First-principles data

HSE06 gives the (010) surface of Mg3LaY2Ir3 in Amm2 (12.5 Å film) an E_vac − E_F of 3.0 eV.

r2SCAN gives Ga(Al) in ScZrNi₄Al₂ in P6̄m2 (12.5% Ga doping) (remark: doubtful: differences from other cells or methods may come from unequal k-meshes, smearings or other settings) an a of 4.058 angstrom, a c-axis lattice parameter of 8.086 angstrom and a mean dopant–neighbour distance over the 6 closest atoms of 2.438 angstrom.

HISS predicts that the (110) surface plane of LaZnAl in Pnma (film 7.9 angstroms in thickness) has a theoretical energy band gap of 0.0 eV.

optB88-vdW gives Nb(Te)⁰ (site 2 of 3) in Nb₄GaTe₆Se₂ in Imm2 (periodic cell with 26 atoms) a D(E) averaged from about 0.4 eV below to about 0.4 eV above E_F of 0.576 states/eV per atom.

LDA gives Ti₆Pt₇Al₁₆ in Fm3̄m a D(E) averaged from about 0.4 eV below to about 0.4 eV above E_F of 0.343 states/eV per atom.

HSE06 gives the (100) surface of In3Ga2As2Sb3 in I-4m2 (6.6 Å film) an IP of 4.8 eV.

HISS predicts that the (100) surface plane of BaSrCdPBi in Cmc2₁ (film 9.2 angstroms in thickness) has a theoretical energy band gap of 1.0 eV.

HSE06 predicts that the (010) surface of GaAl2Sb3 in Cc (19.5 Å film) has a mean nearest-neighbour (NN) spacing of 2.654 angstrom, a film thickness (nucleus to nucleus) of 17.94 angstrom and a minimum distance between any two atoms of 2.630 angstrom.

HSE06 predicts that the (112̄0) surface plane of Sr₂CoCuP₂ in P6̄m2 (film 7.8 angstroms in thickness) has a theoretical energy band gap of 1.1 eV.

HSE06 gives RuFeSi in Cmcm a theoretical energy band gap of 0.0 eV.

HSE06 predicts that Zr substituting for In in rock-salt InP in Fm-3m (1 in 16) has a D(E) averaged from about 0.4 eV below to about 0.4 eV above E_F of 0.322 states/eV per atom.

r2SCAN predicts that a neutral S interstitial in Zr3S in P1 (32-atom cell, S-rich) has a ΔE_f of -0.7 eV.

PBEsol+DMFT predicts that RbVP2S7 in C2 has a maximum dynamically screened moment of a d shell in the paramagnetic state of 2.056 Bohr magnetons and a maximum short-time (τ = 0) d-shell moment of 2.355 Bohr magnetons.

BEEF-vdW gives Nb₂Mo₃Se₁₀ in Cm a D(E) averaged from about 0.4 eV below to about 0.4 eV above E_F of 0.324 states/eV per atom.

PBEsol gives V(Pd)⁰ (11-fold site) in SrCaPd₄In₂ in P6̄m2 (periodic cell with 32 atoms) a D(E) averaged from about 0.4 eV below to about 0.4 eV above E_F of 0.469 states/eV per atom.

r2SCAN predicts that Cl(O) (next to 2 Ir and 1 Ru) in RuIrO₄ in Cmmm (1 in every 16 substituted) has an a of 6.552 angstrom, a b-axis lattice constant of 6.335 angstrom, a c-axis lattice parameter of 3.164 angstrom, a mean dopant–neighbour distance over the 3 closest atoms of 2.197 angstrom and a volume change per atom of 4.229 %.

r²SCAN+rVV10 predicts that the (110) surface plane of PtPd₂Cu in Cmcm (film 10.8 angstroms in thickness) (remark: doubtful) has a D(E) averaged from about 0.2 eV below to about 0.2 eV above E_F of 1.298 states/eV per atom.

MS-PBEl predicts that the (110) surface plane of MoNiCu₂ in P4mm (film 3.7 angstroms in thickness) (remark: doubtful: it includes the strain energy of another functional's geometry) has a surface energy γ of 2.1 J m⁻².

HSE06 gives V(Pt)⁰ in LaPt₂Al₃ in P6/mmm (periodic cell with 36 atoms) a D(E) averaged from about 0.4 eV below to about 0.4 eV above E_F of 0.419 states/eV per atom.

PBEsol predicts that Mg₄Hg₆Te₅S₃Se₂ in C2 has an average volume per atom of 30 Å3/atom.

HSE06 predicts that a neutral Rh-on-Ir antisite (site 2 of 2) in MoIr6Rh in P-6m2 (24-atom cell, from the pure elements) (remark: doubtful: it includes the strain energy of another functional's geometry) has a ΔE_f of 0.0 eV.

PBEsol gives the (010) surface plane of MgNiSi in Pnma (film 4.0 angstroms in thickness) a D(E) averaged from about 0.2 eV below to about 0.2 eV above E_F of 0.527 states/eV per atom.

PBEsol gives Sn(In) in D019 Ti₃In (1 in every 6 substituted) a D(E) averaged from about 0.4 eV below to about 0.4 eV above E_F of 1.189 states/eV per atom.

PBEsol predicts that O(N) (site 2 of 2) in Ti₈Al₄CN₃ in P3̄m1 (16.7% O doping) has a D(E) averaged from about 0.4 eV below to about 0.4 eV above E_F of 0.445 states/eV per atom.